Relaxed structures from a DFT study of interstitial O near the interface of amorphous Al2O3 on amorphous In3GaZn2O8

They can include metastable forms and reference structures, such as a clean host or a free molecule. Learned potentials proposed many of the starting structures, and made any amorphous part.

A periodic cell (Al52Ga10In30O159Zn20, charge -2), relaxed in r2SCAN:
271
Lattice="11 0 0 0 11 0 0 0 26.1985" pbc="T T T"
O 0.348 10.058 0.21
In 8.293 3.508 0.344
O 7.551 9.463 0.27
In 2.562 3.728 0.662
O 5.577 7.134 0.739
Zn 6.958 0.236 0.832
Zn 3.637 0.311 0.777
O 9.232 5.172 1.048
Ga 5.744 5.231 1.071
In 3.475 7.426 1.125
In 9.407 9.101 1.104
O 5.974 3.172 1.157
O 1.31 7.726 1.205
O 3.86 5.194 1.441
In 0.09 6.018 1.43
Zn 0.049 2.396 1.617
O 9.18 2.238 1.703
O 3.281 9.658 1.75
O 3.294 2.014 1.916
Zn 1.348 9.72 1.956
O 1.038 3.95 2.276
O 5.837 0.108 2.423
O 9.413 7.487 2.427
O 0.859 0.773 2.564
O 8.837 10.54 2.552
Zn 8.452 5.708 2.736
In 5.33 2.116 2.797
O 6.524 5.573 2.796
O 3.92 7.245 3.186
Zn 4.133 5.181 3.439
Ga 10.308 0.085 3.508
Ga 2.332 1.531 3.469
Zn 8.854 2.731 3.52
O 0.553 6.491 3.619
O 0.211 9.424 3.596
In 4.274 9.432 3.589
O 7.157 1.962 3.939
O 9.443 4.491 4.033
Ga 10.179 7.716 4.127
In 7.253 10.692 4.14
O 4.709 3.512 4.208
O 6.162 8.901 4.168
O 3.517 0.344 4.277
In 0.645 4.416 4.321
Zn 2.293 7.103 4.302
O 10.045 1.513 4.582
In 6.42 6.872 4.575
O 2.649 5.273 4.82
O 1.776 2.578 4.875
O 8.537 7.118 5.019
O 2.925 8.707 5.22
Zn 1.174 9.489 5.313
O 8.846 10.161 5.531
In 6.305 2.872 5.631
O 6.861 4.99 5.693
O 6.295 0.458 5.941
O 10.851 8.089 5.891
Zn 4.273 0.498 6.049
In 8.972 4.969 6.082
In 3.141 3.9 6.213
O 5.105 6.905 6.217
O 0.134 4.853 6.311
In 9.21 1.028 6.461
Zn 1.17 1.608 6.508
O 4.506 2.367 6.603
O 8.126 2.93 6.723
In 8.88 8.404 6.841
O 0.978 10.687 6.751
Zn 0.412 6.566 7.095
In 3.838 8.203 7.142
Zn 5.854 5.502 7.308
O 10.598 2.112 7.451
O 9.376 6.418 7.645
O 4.254 10.275 7.585
O 2.139 2.802 7.733
O 1.773 7.769 7.882
O 7.138 8.703 7.926
In 6.426 10.737 7.944
O 4.166 4.726 8.039
Ga 0.868 9.45 8.094
O 8.371 0.508 8.319
In 4.019 2.571 8.707
O 10.131 9.128 8.738
O 5.972 1.716 8.842
In 7.797 2.784 8.823
O 6.819 4.854 8.904
In 0.381 3.062 9.078
Zn 8.624 5.62 9.243
O 4.418 7.958 9.184
O 1.757 9.815 9.631
O 9.443 3.889 9.68
In 3.946 10.105 9.823
In 6.534 8.174 9.882
In 4.811 5.26 10.039
In 9.282 0.063 10.12
O 3.332 1.103 10.056
Zn 2.3 7.749 10.089
O 6.066 10.225 10.081
O 10.831 1.376 10.3
Ga 10.154 8.056 10.314
O 1.867 3.711 10.357
O 8.492 7.224 10.38
Zn 1.481 0.485 10.577
O 0.543 6.944 10.625
O 4.654 3.292 10.667
Zn 5.999 1.542 10.827
O 7.997 1.672 10.774
O 3.217 6.252 11.072
O 6.02 6.549 11.195
Ga 3.055 2.694 11.543
O 9.88 9.535 11.478
O 3.264 9.07 11.568
In 9.221 2.948 11.826
In 1.456 5.268 11.797
Zn 7.87 6.381 12.108
O 2.01 1.29 12.257
In 4.443 7.48 12.342
O 10.867 3.963 12.386
O 5.489 1.373 12.604
O 7.967 4.535 12.574
O 6.051 8.746 12.737
O 2.889 3.999 12.845
Zn 5.348 10.505 13.158
O 9.951 1.428 13.252
Ga 9.943 8.985 13.271
O 8.652 7.631 13.403
In 2.451 9.622 13.478
Ga 0.777 1.471 13.558
O 0.645 8.408 13.676
O 0.904 5.679 13.924
O 3.298 7.632 14.026
Al 10.965 4.233 14.109
Ga 5.911 2.11 14.19
O 5.696 3.962 14.248
O 3.841 10.85 14.177
Al 7.558 4.251 14.273
Zn 3.83 4.413 14.356
O 7.72 2.482 14.525
In 7.128 8.58 14.529
O 1.014 10.931 14.53
O 0.915 2.887 14.738
O 6.746 10.65 14.665
O 9.423 9.894 14.81
Al 0.774 7.103 14.866
O 9.465 4.559 14.975
In 9.09 1.028 15.164
O 7.295 5.725 15.346
O 10.218 7.276 15.799
Al 3.556 7.531 15.79
O 4.033 5.724 15.864
Al 8.983 5.995 15.939
O 5.575 7.684 15.868
O 5.36 1.647 15.965
O 2.845 9.283 16.078
Al 1.586 10.561 16.125
O 1.879 6.793 16.183
Al 6.259 0.143 16.262
O 2.996 3.481 16.317
Al 5.762 5.855 16.346
Al 9.731 8.955 16.303
Al 1.204 2.6 16.502
O 8.042 8.435 16.584
O 10.363 2.062 16.68
Al 2.358 5.151 16.726
O 7.922 0.378 16.877
O 1.988 1.062 16.923
Al 4.554 2.871 16.979
O 0.205 9.75 17.005
O 0.655 4.283 17.086
O 5.722 4.211 17.236
O 5.476 9.903 17.239
Al 9.781 3.574 17.418
Al 6.455 8.296 17.433
O 8.903 5.17 17.51
Al 3.805 9.472 17.555
O 3.917 7.743 17.829
O 8.029 2.913 17.852
O 6.612 6.436 17.931
Al 7.262 4.499 18.104
Al 7.941 1.267 18.379
O 4.175 2.049 18.476
O 2.558 5.348 18.473
O 2.651 10.287 18.513
Al 0.858 9.656 18.735
Al 2.533 1.12 18.785
O 1.421 2.571 18.864
Al 2.781 7.029 18.974
O 6.436 0.673 19.123
Al 1.128 4.384 19.109
O 1.322 7.99 19.123
O 10.168 3.492 19.214
O 6.816 8.633 19.158
O 10.171 9.124 19.358
O 9.268 0.899 19.497
O 0.033 5.745 19.495
O 0.747 0.24 19.633
Al 10.863 1.868 19.609
Al 7.203 6.911 19.636
O 7.497 4.793 19.86
Al 10.677 7.452 19.909
Al 5.049 1.622 19.992
Al 9.409 5.062 19.972
O 8.916 6.85 20
Al 6.331 10.121 20.129
Al 9.398 10.326 20.34
O 3.365 0.97 20.499
O 4.707 9.378 20.483
O 3.426 6.847 20.599
O 5.934 6.486 20.825
O 5.88 2.977 20.926
O 1.858 4.321 20.914
O 7.852 10.024 21.088
O 0.412 1.932 21.343
Al 6.14 4.761 21.295
O 5.671 0.514 21.413
Al 4.849 7.834 21.442
Al 0.899 0.205 21.529
Al 3.766 10.515 21.493
O 0.134 7.464 21.634
O 2.047 9.845 21.587
O 9.788 4.655 21.658
Al 2.92 5.547 21.653
O 10.328 10.453 21.814
Al 1.385 3.118 22.113
O 4.356 4.666 22.237
Al 6.457 1.878 22.258
Al 1.688 8.158 22.427
Al 0.072 5.779 22.531
O 6.141 8.467 22.534
O 3.543 8.219 22.696
Al 7.5 9.452 22.722
O 8.133 2.27 22.756
O 7.156 4.891 22.841
O 1.832 6.294 22.82
O 2.775 2.455 23.045
Al 8.798 4.107 23.03
O 0.621 4.062 23.34
O 4.003 10.92 23.298
O 1.03 0.445 23.464
O 8.969 8.85 23.52
Al 10.402 9.943 23.477
Al 4.128 3.489 23.55
O 5.58 2.471 23.693
O 7.063 10.959 23.697
O 9.794 5.92 23.776
Al 2.679 0.883 23.899
O 0.727 8.806 23.899
Al 8.366 1.246 24.231
Al 6.509 5.766 24.273
O 4.912 6.344 24.289
Al 4.111 7.859 24.29
Al 5.397 10.715 24.387
Al 9.194 7.357 24.485
O 9.811 0.279 24.59
O 9.34 3.47 24.645
O 7.51 7.089 24.941
Al 0.067 3.85 24.972
O 5.242 9.081 25.033
Al 0.531 0.597 25.346
O 3.989 3.392 25.329
O 2.755 7.977 25.398
O 2.355 0.607 25.572
Al 5.672 2.584 25.599
O 6.589 4.572 25.59
O 7.447 1.755 25.665
Al 0.99 8.386 25.659
O 5.171 0.768 25.811
O 10.239 7.744 25.847
O 0.454 2.32 25.858
Al 6.498 8.191 25.916
O 1.012 4.949 25.986

A periodic cell (Al52Ga10In30O159Zn20, charge -2), relaxed in r2SCAN:
271
Lattice="11 0 0 0 11 0 0 0 26.1985" pbc="T T T"
O 7.557 9.476 0.212
O 0.341 10.059 0.189
In 8.234 3.526 0.402
In 2.562 3.739 0.648
O 5.552 7.173 0.631
Zn 7.008 0.243 0.832
Zn 3.628 0.324 0.777
O 9.225 5.165 1.048
O 5.987 3.187 1.139
Ga 5.742 5.279 1.054
In 3.469 7.448 1.097
O 1.319 7.728 1.139
In 9.407 9.092 1.051
O 3.863 5.216 1.408
In 0.089 6.027 1.418
Zn 0.041 2.41 1.625
O 9.173 2.227 1.694
O 3.283 9.662 1.73
O 3.301 2.027 1.898
Zn 1.349 9.716 1.941
O 1.046 3.957 2.257
O 5.857 0.101 2.4
O 9.478 7.475 2.359
O 0.872 0.778 2.533
O 8.834 10.515 2.512
In 5.342 2.105 2.774
O 6.534 5.631 2.753
Zn 8.473 5.723 2.773
O 3.912 7.253 3.156
Zn 4.142 5.189 3.429
Ga 10.309 0.073 3.463
Ga 2.342 1.535 3.456
Zn 8.86 2.717 3.527
O 0.578 6.49 3.587
O 0.236 9.431 3.588
In 4.267 9.432 3.58
O 7.155 1.952 3.926
O 9.452 4.476 4.047
Ga 10.197 7.721 4.088
In 7.25 10.693 4.146
O 4.742 3.519 4.159
O 6.143 8.908 4.191
O 3.543 0.358 4.258
In 0.661 4.417 4.307
Zn 2.307 7.097 4.311
O 10.028 1.478 4.543
In 6.433 6.876 4.598
O 2.674 5.262 4.814
O 1.787 2.574 4.864
O 8.541 7.154 4.92
O 2.917 8.72 5.206
Zn 1.155 9.491 5.355
O 8.842 10.163 5.524
In 6.286 2.897 5.602
O 6.891 5.01 5.705
O 10.845 8.093 5.849
Zn 4.297 0.508 6.041
O 6.306 0.466 5.956
In 9.016 4.857 6.138
O 5.062 6.864 6.205
In 3.081 3.921 6.275
O 0.19 4.883 6.288
In 9.207 1.022 6.461
Zn 1.196 1.568 6.492
O 4.496 2.391 6.59
O 8.076 2.902 6.705
In 8.875 8.397 6.793
O 1.039 10.664 6.829
Zn 0.374 6.595 7.074
In 3.854 8.232 7.113
O 10.596 2.267 7.209
Zn 5.839 5.487 7.319
O 9.341 6.433 7.573
O 4.278 10.289 7.589
O 2.142 2.747 7.762
O 1.766 7.761 7.845
O 7.115 8.676 7.861
In 6.46 10.738 7.964
O 4.138 4.695 8.076
Ga 0.875 9.479 8.207
O 8.391 0.513 8.34
In 4.026 2.495 8.706
O 10.137 9.066 8.741
In 7.834 2.832 8.833
O 6 1.734 8.905
O 6.783 4.879 8.924
In 0.318 2.978 9.015
Zn 8.626 5.661 9.219
O 4.389 7.945 9.166
O 9.505 3.979 9.355
O 0.037 1.024 9.792
In 6.53 8.095 9.81
O 1.841 9.577 9.766
In 3.991 10.053 9.84
Zn 2.212 7.52 9.854
O 3.336 1.041 10.057
In 4.742 5.224 10.064
O 6.126 10.146 10.078
In 9.28 0.115 10.188
Ga 10.095 8.058 10.344
O 1.692 3.731 10.379
O 8.442 7.199 10.418
Zn 1.55 0.317 10.64
O 0.438 6.87 10.589
O 8.165 1.831 10.745
O 4.563 3.247 10.728
Zn 6.014 1.668 10.861
O 3.109 6.28 11.056
O 5.936 6.529 11.162
Ga 2.879 2.751 11.511
O 9.836 9.526 11.511
In 1.241 5.254 11.807
O 3.637 9.413 11.831
O 1.856 1.351 12.209
Zn 7.771 6.422 12.191
In 4.391 7.493 12.302
In 8.796 2.784 12.467
O 10.522 3.962 12.538
O 6.329 1.218 12.619
O 2.775 4.064 12.81
O 7.63 4.599 12.752
O 6.154 8.586 12.765
Zn 5.549 10.408 12.805
O 9.964 1.173 13.327
Ga 9.979 8.989 13.321
O 8.705 7.591 13.483
Ga 0.762 1.431 13.633
O 4.09 0.436 13.745
O 0.701 8.497 13.724
In 2.736 9.792 13.731
O 0.848 5.714 13.915
O 3.4 7.707 14.057
Ga 5.398 1.659 14.175
Al 10.907 4.276 14.215
O 5.399 3.55 14.34
Al 7.087 4.112 14.349
Zn 3.642 4.337 14.41
O 7.898 2.558 14.497
In 7.15 8.542 14.585
O 1.267 0.001 14.658
O 0.917 2.911 14.723
O 6.565 10.502 14.807
Al 0.804 7.155 14.867
O 9.398 9.873 14.88
In 9.093 1.017 15.285
O 9.675 4.542 15.438
O 7.216 5.551 15.457
O 10.264 7.262 15.83
O 4.031 5.762 15.864
Al 3.61 7.66 15.866
O 3.044 9.409 15.906
O 5.627 7.677 15.977
O 5.362 1.54 16.113
Al 8.931 6.057 16.06
O 1.913 6.859 16.194
O 3.022 3.505 16.282
Al 9.795 8.919 16.335
Al 1.769 10.554 16.312
Al 6.247 0.052 16.413
Al 1.214 2.631 16.479
Al 5.705 5.872 16.465
O 10.407 2.071 16.704
Al 2.394 5.196 16.721
O 8.132 8.257 16.653
O 7.935 0.323 16.946
O 2.043 1.161 16.956
Al 4.561 2.857 16.989
O 0.267 9.741 17.007
O 0.737 4.301 17.1
Al 9.783 3.691 17.224
O 5.676 4.213 17.306
Al 6.55 8.251 17.517
O 5.535 9.822 17.453
O 8.867 5.268 17.685
O 8.023 2.938 17.763
O 3.836 7.745 17.889
O 6.56 6.423 18.029
Al 7.243 4.487 18.135
Al 4.05 9.42 18.301
Al 7.927 1.318 18.393
O 2.573 10.308 18.35
O 4.172 2.084 18.515
O 2.574 5.322 18.477
Al 0.822 9.66 18.733
Al 2.538 1.18 18.768
O 1.441 2.598 18.931
Al 2.685 6.983 18.977
O 10.189 3.542 19.115
Al 1.091 4.394 19.056
O 6.452 0.68 19.172
O 1.312 8.033 19.196
O 6.845 8.573 19.273
O 10.129 9.129 19.324
O 0.049 5.802 19.445
O 9.29 0.984 19.457
O 0.704 0.239 19.619
Al 10.858 1.925 19.56
Al 7.199 6.842 19.729
O 7.457 4.761 19.901
Al 9.424 5.067 19.874
Al 10.638 7.472 19.927
Al 5.049 1.596 20
O 8.908 6.834 20.071
O 4.522 9.4 20.137
Al 6.363 10.05 20.261
Al 9.474 10.424 20.286
O 3.319 0.94 20.472
O 3.407 6.829 20.577
O 1.805 4.379 20.937
O 5.909 6.439 20.902
O 5.889 2.873 20.999
O 7.948 10.257 21.069
O 0.387 1.95 21.326
Al 6.126 4.676 21.318
Al 4.807 7.824 21.292
O 5.554 0.401 21.393
Al 0.916 0.238 21.492
Al 3.767 10.51 21.488
O 9.823 4.657 21.589
O 0.127 7.46 21.64
O 2.041 9.861 21.564
Al 2.925 5.543 21.669
O 10.373 10.45 21.785
O 6.141 8.821 21.998
Al 1.354 3.137 22.094
O 4.342 4.612 22.224
Al 6.495 1.707 22.311
Al 1.674 8.189 22.394
Al 0.09 5.771 22.494
O 3.602 8.317 22.589
Al 7.532 9.61 22.649
O 8.155 2.314 22.69
O 7.162 4.876 22.835
O 1.864 6.345 22.831
O 2.738 2.446 23.024
Al 8.815 4.134 22.955
O 0.611 4.079 23.342
O 3.964 10.938 23.306
O 1.002 0.447 23.464
Al 4.126 3.425 23.518
O 8.941 8.915 23.48
Al 10.411 10.011 23.46
O 7.01 0.107 23.571
O 5.57 2.409 23.695
O 9.768 5.891 23.733
Al 2.64 0.887 23.895
O 0.717 8.831 23.865
O 4.962 6.444 24.105
Al 6.513 5.769 24.235
Al 4.108 7.919 24.21
Al 8.535 1.533 24.261
Al 9.204 7.381 24.399
Al 5.396 10.805 24.353
O 9.808 0.337 24.59
O 9.322 3.374 24.599
O 7.515 7.118 24.843
O 5.345 9.104 24.829
Al 0.05 3.853 24.97
O 3.988 3.394 25.302
O 2.784 8.049 25.343
Al 0.524 0.611 25.364
O 2.343 0.629 25.574
Al 5.663 2.576 25.594
O 6.569 4.622 25.58
Al 0.992 8.401 25.615
O 7.445 1.789 25.651
O 5.174 0.767 25.828
O 10.237 7.753 25.772
Al 6.513 8.216 25.828
O 0.444 2.336 25.859
O 0.997 4.96 25.969

A periodic cell (Al52Ga10In30O159Zn20), relaxed in r2SCAN:
271
Lattice="11 0 0 0 11 0 0 0 26.1985" pbc="T T T"
O 0.338 10.069 0.209
O 7.539 9.467 0.253
In 8.244 3.511 0.398
In 2.554 3.742 0.641
O 5.545 7.158 0.631
Zn 6.936 0.231 0.817
Zn 3.603 0.336 0.778
O 9.233 5.175 1.008
Ga 5.733 5.267 1.048
In 3.469 7.449 1.104
In 9.396 9.104 1.089
O 5.976 3.189 1.155
O 1.319 7.73 1.162
O 3.855 5.213 1.418
In 0.095 6.027 1.427
Zn 0.049 2.421 1.627
O 9.181 2.236 1.716
O 3.278 9.671 1.739
O 3.298 2.035 1.914
Zn 1.343 9.719 1.949
O 1.041 3.977 2.271
O 5.849 0.108 2.434
O 9.453 7.482 2.414
O 0.868 0.79 2.564
O 8.854 10.519 2.573
Zn 8.465 5.72 2.713
In 5.335 2.118 2.796
O 6.533 5.627 2.754
O 3.941 7.259 3.166
Zn 4.131 5.188 3.418
Ga 10.328 0.096 3.504
Ga 2.348 1.537 3.469
Zn 8.872 2.728 3.539
O 0.582 6.51 3.628
O 0.24 9.435 3.615
In 4.302 9.455 3.563
O 7.165 1.963 3.94
O 9.449 4.505 4.016
Ga 10.202 7.73 4.127
O 4.715 3.525 4.207
O 6.173 8.917 4.189
In 7.276 10.697 4.154
O 3.555 0.368 4.277
In 0.656 4.43 4.316
Zn 2.33 7.121 4.309
O 10.044 1.5 4.606
In 6.435 6.887 4.566
O 2.661 5.285 4.825
O 1.782 2.576 4.88
O 8.557 7.131 5.018
O 2.979 8.723 5.226
Zn 1.211 9.495 5.32
In 6.324 2.875 5.626
O 8.854 10.156 5.578
O 6.861 4.99 5.671
O 10.877 8.101 5.904
O 6.347 0.474 5.984
Zn 4.316 0.49 6.051
In 8.965 4.984 6.064
In 3.16 3.882 6.183
O 0.119 4.806 6.318
O 5.175 6.945 6.259
In 9.178 1.031 6.484
Zn 1.195 1.577 6.504
O 4.53 2.367 6.608
O 8.141 2.941 6.744
O 1.184 10.646 6.815
In 8.895 8.406 6.859
Zn 0.407 6.539 7.044
In 3.92 8.273 7.138
Zn 5.869 5.489 7.3
O 10.639 1.981 7.5
O 9.379 6.418 7.643
O 4.297 10.329 7.648
O 2.144 2.818 7.729
O 1.825 7.69 7.829
O 4.177 4.719 8.05
O 7.175 8.732 7.994
In 6.443 10.751 8.005
Ga 0.943 9.384 8.106
O 8.373 0.55 8.395
In 4.019 2.549 8.688
O 10.208 9.122 8.75
In 7.779 2.783 8.843
O 5.95 1.702 8.916
O 6.834 4.831 8.892
In 0.371 3.094 9.043
Zn 8.63 5.622 9.245
O 4.397 8.025 9.235
O 9.445 3.882 9.678
O 1.877 9.637 9.686
Zn 2.32 7.501 9.798
In 6.575 8.177 9.935
In 3.968 10.129 9.93
In 4.835 5.247 10.016
O 3.211 1.156 10.1
In 9.251 0.105 10.209
O 6.098 10.225 10.19
Zn 1.387 0.421 10.322
Ga 10.176 8.057 10.322
O 10.82 1.432 10.352
O 1.826 3.761 10.366
O 8.522 7.208 10.407
O 0.564 6.929 10.61
O 4.677 3.286 10.677
Zn 5.979 1.66 10.929
O 7.961 1.712 10.864
O 3.226 6.311 11.06
O 6.032 6.497 11.151
Ga 3.034 2.775 11.466
O 9.844 9.523 11.496
In 9.248 2.994 11.831
In 1.453 5.327 11.848
O 3.837 9.479 11.996
O 1.718 0.147 12.212
Zn 7.883 6.403 12.152
In 4.518 7.46 12.337
O 10.846 4.053 12.412
O 7.94 4.534 12.58
O 5.351 1.215 12.675
O 2.303 1.454 12.679
O 6.312 8.541 12.685
O 2.907 4.047 12.811
Zn 5.559 10.322 12.792
O 9.954 1.412 13.284
Ga 9.931 8.972 13.289
O 8.739 7.554 13.499
In 2.429 9.546 13.614
Ga 0.729 1.365 13.709
O 0.629 8.389 13.708
O 0.954 5.659 14.036
O 3.37 7.571 14
Al 10.956 4.242 14.143
Ga 5.873 2.061 14.197
O 5.661 3.906 14.218
Al 7.515 4.224 14.269
Zn 3.814 4.461 14.362
O 7.677 2.428 14.492
In 7.164 8.508 14.593
O 0.887 2.885 14.743
O 6.352 10.453 14.674
O 1.208 10.943 14.724
O 9.387 9.916 14.819
Al 0.764 7.109 14.932
O 9.432 4.518 14.992
In 9.096 1.072 15.225
O 7.265 5.717 15.337
O 3.062 9.422 15.713
O 10.213 7.255 15.846
Al 3.625 7.666 15.837
O 5.217 1.576 15.919
O 4.029 5.784 15.877
Al 8.965 5.977 15.933
O 5.61 7.697 15.937
O 1.911 6.915 16.231
Al 6.116 0.066 16.285
O 2.989 3.54 16.268
Al 9.769 8.955 16.312
Al 1.813 10.528 16.338
Al 5.748 5.867 16.373
Al 1.203 2.649 16.492
O 8.08 8.457 16.636
O 10.361 2.064 16.694
Al 2.362 5.215 16.685
O 7.797 0.396 16.804
O 2.047 1.17 16.927
Al 4.517 2.877 16.951
O 0.263 9.711 16.989
O 0.63 4.315 17.057
O 5.715 4.193 17.202
Al 9.753 3.58 17.408
O 5.479 9.859 17.401
O 8.867 5.164 17.51
Al 6.521 8.285 17.489
O 8.01 2.891 17.835
O 3.84 7.768 17.867
O 6.597 6.418 17.961
Al 7.24 4.471 18.102
O 2.566 10.268 18.235
Al 7.891 1.236 18.354
O 2.532 5.319 18.444
Al 4.069 9.419 18.352
O 4.193 2.062 18.464
Al 2.525 1.167 18.736
Al 0.806 9.63 18.717
O 1.408 2.597 18.862
Al 2.691 6.979 18.95
Al 1.088 4.394 19.081
O 6.444 0.623 19.181
O 10.16 3.506 19.198
O 1.309 8.012 19.193
O 6.797 8.567 19.249
O 10.129 9.107 19.322
O 9.301 0.903 19.382
O 0.011 5.769 19.456
O 0.758 0.226 19.593
Al 10.859 1.874 19.566
Al 7.184 6.833 19.688
O 7.469 4.766 19.864
Al 10.635 7.452 19.93
Al 5.055 1.578 19.975
Al 9.405 5.054 19.969
O 8.893 6.826 20.047
O 4.503 9.393 20.148
Al 6.351 10.024 20.294
Al 9.451 10.38 20.288
O 3.332 0.915 20.414
O 3.407 6.807 20.553
O 1.809 4.347 20.914
O 5.905 6.425 20.874
O 5.889 2.867 20.973
O 7.938 10.237 21.085
O 0.398 1.927 21.309
Al 6.11 4.67 21.315
Al 4.796 7.799 21.298
O 5.54 0.398 21.402
Al 0.916 0.214 21.494
Al 3.764 10.514 21.493
O 9.806 4.653 21.649
O 0.117 7.444 21.645
O 2.047 9.851 21.566
Al 2.917 5.527 21.652
O 10.373 10.431 21.772
O 6.132 8.814 21.982
Al 1.349 3.122 22.096
O 4.337 4.601 22.212
Al 6.475 1.709 22.302
Al 1.67 8.174 22.401
Al 0.087 5.77 22.543
O 3.594 8.289 22.591
O 8.14 2.29 22.693
Al 7.523 9.586 22.668
O 7.154 4.864 22.83
O 1.864 6.327 22.822
O 2.74 2.427 23.007
Al 8.782 4.081 22.977
O 0.621 4.066 23.347
O 3.952 10.926 23.31
O 0.99 0.435 23.459
Al 4.117 3.419 23.516
O 8.938 8.899 23.49
Al 10.407 9.998 23.458
O 7.009 0.09 23.589
O 5.561 2.402 23.692
O 9.805 5.892 23.8
Al 2.627 0.879 23.896
O 0.71 8.815 23.874
O 4.962 6.432 24.1
Al 6.512 5.758 24.239
Al 4.102 7.904 24.217
Al 8.494 1.478 24.262
Al 9.207 7.378 24.437
Al 5.383 10.797 24.358
O 9.798 0.319 24.59
O 9.309 3.359 24.603
O 5.346 9.093 24.827
O 7.512 7.107 24.855
Al 0.033 3.867 24.972
O 3.98 3.391 25.3
Al 0.505 0.615 25.368
O 2.779 8.046 25.354
O 2.326 0.639 25.575
Al 5.658 2.586 25.596
O 6.561 4.597 25.576
Al 0.985 8.407 25.632
O 7.431 1.78 25.664
O 5.162 0.763 25.836
O 10.227 7.772 25.815
Al 6.51 8.207 25.836
O 0.428 2.342 25.865
O 0.998 4.962 25.974
